Sc2CuAl3 in R-3m | r2SCAN | bulk modulus 101 GPa
Sn4InNi3Sb in P3m1 | r2SCAN | net magnetic moment 0.00 μB per atom
CuY2LiSe4 in Pmc21 | r2SCAN | binding energy of a hydrogen-like acceptor 63.7 meV | orbital radius of a hydrogen-like acceptor 8.1 Å | binding energy of a hydrogen-like donor 116.0 meV | orbital radius of a hydrogen-like donor 4.4 Å | static permittivity that screens a point charge 14.0
V2IrGaO8 in Cm | r2SCAN+U | calculated band gap 0.44 eV
V2InLi3O8 in R3 | r2SCAN | energy above competing phases 42 meV/atom
Ir4LaCsGe2Si2 (001) in P4/mmm, another cut | PBEsol | surface energy 0.46 J/m²
AlZn in P4/nmm | r2SCAN | volume 15.1 Å³ per atom
Bi2Ge2S5 in P-3m1 | HSE06 | calculated least direct gap 1.03 eV
SbO(AsO4) in P212121, carriers: electrons | HSE06 with spin-orbit coupling where it matters, over all directions | mean electron effective mass 0.42 electron masses
TlAuS2 in Pnnm | HSE06 | net magnetic moment 0.00 μB per atom
PbZn2P2O8 in P21/c | r2SCAN | density 4.83 g/cm³ | energy above competing phases -17 meV/atom | cohesive energy 4.84 eV/atom
TaAlSrBaO6 in P63/mmc | r2SCAN | net magnetic moment 0.00 μB per atom